DFT results

formula & space group & case & method & remark & C$_Q$(⁴⁷Ti) [MHz] \\
\hline
rutile TiO$_2$ & P4$_2$/mnm & vacancy–Mg complex (V$_\text{O}$–Mg$_\text{Ti}$), charge -1, spin 1/2, about C1 symmetry, nucleus: Ti with 6 O at 1.92 to 2.00 Å, 3.58 Å from the atom with the most spin, mean of 2 alike & r²SCAN on HSE06 geometries & not checked against measurements & -13.7 \\